{"formula": "clean (10-10) surface of β-Si3N4", "case": "N atom (in C6H17HfN3; bonded to 2 C and Hf; one of 2 alike) of reacted Hf(NMe2)4 (split into C6H17HfN3 (on N and Si), H (on N) and C2H6N (on Si)), adsorbate coverage of 0.76 per nm²", "xc": "r2SCAN+rVV10", "remark": "other products may be lower", "internuclear distance of the nitrogen-carbon bond [Å]": 1.45, "internuclear distance of the nitrogen-hafnium bond [Å]": 2.01, "height along the surface normal, measured from the adsorbate-free slab's topmost heavy atom [Å]": 2.3}
{"formula": "bare, unpassivated (110) InP", "case": "N atom (bonded to 2 C and Hf, and to In of the surface; one of 2 alike) of intact adsorbed Hf(NMe2)4, adsorbate coverage of 0.68 per nm²", "xc": "r2SCAN+rVV10", "internuclear distance of the nitrogen-carbon bond [Å]": 1.47, "internuclear distance of the nitrogen-hafnium bond [Å]": 2.17, "N–In bond length to the surface [Å]": 2.29, "height along the surface normal, measured from the adsorbate-free slab's topmost heavy atom [Å]": 1.7}
{"formula": "bare Al(111)", "case": "N atom (bonded to 2 C and Hf; one of 2 alike) of intact adsorbed HfCp(NMe2)3, coverage 0.91 per nm²", "xc": "r2SCAN+rVV10", "internuclear distance of the nitrogen-carbon bond [Å]": 1.45, "internuclear distance of the nitrogen-hafnium bond [Å]": 2.05, "height along the surface normal, measured from the adsorbate-free slab's topmost heavy atom [Å]": 6.0}
{"formula": "a-Al2O3 functionalized with OH at 7.2 groups/nm²", "case": "N atom (in C12H31MoN4; bonded to 2 C and Mo; accepting an H bond from O) of reacted Mo(NtBu)2(NMe2)2 (turned into C12H31MoN4 (with H from the slab, on O)), adsorbate coverage of 0.45 per nm²", "xc": "r2SCAN+rVV10", "remark": "one small patch, and a learned potential made the glass; the surface is metastable, as it has a lower form; other products may be lower", "internuclear distance of the nitrogen-carbon bond [Å]": 1.46, "internuclear distance of the nitrogen-molybdenum bond [Å]": 2.03, "accepted H-bond length (H···acceptor, O donor) [Å]": 1.97, "height along the surface normal, measured from the adsorbate-free slab's topmost heavy atom [Å]": 0.9}
{"formula": "bare Ge(100) in the p(2×2) buckled-dimer reconstruction", "case": "N atom (in C4H12NSi; bonded to 2 C and Si) of the adsorbed product of the step SiH2(NEt2)2 → SiH2(NEt2)* + NEt2*, adsorbate coverage of 0.78 per nm²", "xc": "r2SCAN+rVV10", "remark": "the product may have lower forms", "internuclear distance of the nitrogen-carbon bond [Å]": 1.46, "internuclear distance of the nitrogen-silicon bond [Å]": 1.72, "height along the surface normal, measured from the adsorbate-free slab's topmost heavy atom [Å]": 2.5}
{"formula": "a-InGaZnO4 functionalized with OH at 6.9 groups/nm²", "case": "N atom (in C8H19N2Ta; bonded to C and Ta) of the adsorbed product of the step O-H* + O-Ta(NtBu)(NEt2)2* → (O)2Ta(NtBu)(NEt2)* + HNEt2 (earlier: Ta(NtBu)(NEt2)3 binds at O-H and loses NEt2 as HNEt2), adsorbate coverage of 0.86 per nm²", "xc": "r2SCAN+rVV10", "remark": "one small patch, and a learned potential made the glass; the surface is metastable, as it has a lower form; the product may have lower forms", "internuclear distance of the nitrogen-carbon bond [Å]": 1.43, "internuclear distance of the nitrogen-tantalum bond [Å]": 1.78, "height along the surface normal, measured from the adsorbate-free slab's topmost heavy atom [Å]": 2.1}
{"formula": "bare, unpassivated (111) Cu2O", "case": "N atom (bonded to 2 C and Si, and to Cu of the surface) of intact adsorbed SiMe3(NMe2), adsorbate coverage of 0.81 per nm²", "xc": "r2SCAN+rVV10", "remark": "another termination may be more stable; the surface is metastable, as it has a lower form", "internuclear distance of the nitrogen-carbon bond [Å]": 1.49, "internuclear distance of the nitrogen-silicon bond [Å]": 1.84, "N–Cu bond length to the surface [Å]": 1.97, "height along the surface normal, measured from the adsorbate-free slab's topmost heavy atom [Å]": 1.7}
{"formula": "bare W(110)", "case": "N atom (in C4H12N2Ti; bonded to 2 C and Ti, and to W of the surface) of the adsorbed product of the step Ti(NMe2)3* → Ti(NMe2)2* + NMe2* (earlier: Ti(NMe2)4 dissociates at its bond to NMe2), coverage 0.88 per nm²", "xc": "r2SCAN+rVV10", "remark": "the product may have lower forms", "internuclear distance of the nitrogen-carbon bond [Å]": 1.47, "internuclear distance of the nitrogen-titanium bond [Å]": 2.08, "N–W bond length to the surface [Å]": 2.17, "height along the surface normal, measured from the adsorbate-free slab's topmost heavy atom [Å]": 2.3}